Calculated properties

tetragonal YbMn2Ge2 [I4/mmm, no. 139], neutral vacancy on the Yb sublattice, supercell size: 25 atoms, reference: pure elements by mBEEF (remark: doubtful: it includes the strain energy of another functional's geometry) => defect formation enthalpy ΔH_f 3.61 eV
tetragonal MgZr4Rh5 [P4/mmm, no. 123], (110) surface, film thickness 9.2 Å by GGA-PBEsol => DOS near E_F (about ±0.2 eV) 0.589 states/eV per atom
trigonal AuAgF6 [P312, no. 149], Ag-site Cu, 1 out of 6 by MACE-MPA-0 (machine-learned potential) => energy of substitution -0.59 eV
orthorhombic SrSnO3 [Imma, no. 74], Sn-site Fe, 1 out of 6 by r²SCAN+rVV10 (remark: doubtful: it includes the strain energy of another functional's geometry) => energy of substitution 1.99 eV
hexagonal VNiP [P-62m, no. 189] by DFT-LDA => DOS near E_F (about ±0.4 eV) 0.943 states/eV per atom
hexagonal SrAuAs [P-6m2, no. 187], neutral As antisite on the Au site, supercell size: 24 atoms, reference: pure elements by SCAN (remark: doubtful: it includes the strain energy of another functional's geometry) => defect formation enthalpy ΔH_f 1.22 eV
orthorhombic K2S3 [Cmc2_1, no. 36], (100) surface, film thickness 3.6 Å by GGA-PBEsol => VBM depth below vacuum 4.83 eV
cubic AuNi5Se8 [F-43m, no. 216], neutral vacancy on the Ni sublattice (4-fold site), periodic cell with 28 atoms by r²SCAN => average displacement of first-nearest-neighbor atoms away from the defect site 0.121 Å, maximum change in position of a host atom 0.123 Å
trigonal Co3CuAl2 [P3m1, no. 156], (11-20) surface, film thickness 3.9 Å by r²SCAN => DOS near E_F (about ±0.2 eV) 0.597 states/eV per atom, spin polarisation near the Fermi level -18.75 %, max. atomic spin moment m_s 1.975 Bohr magnetons
monoclinic H6AlO4I [C2/c, no. 15] by DD-r²SCANH => theoretical widest gap in the density of states around E_F 7.213 eV, theoretical HOMO-LUMO gap 7.213 eV
tetragonal LaRu2Sb2 [I4/mmm, no. 139], (101) surface, film thickness 8.2 Å by r²SCAN => mean NN distance 2.616 Å, height difference between the highest and lowest nuclei in the film 7.511 Å, smallest interatomic separation 2.524 Å
orthorhombic P4N6O [Pnnm, no. 58], (010) surface, film thickness 10.3 Å by r²SCAN+D3(BJ)-ATM => VBM depth below vacuum 6.82 eV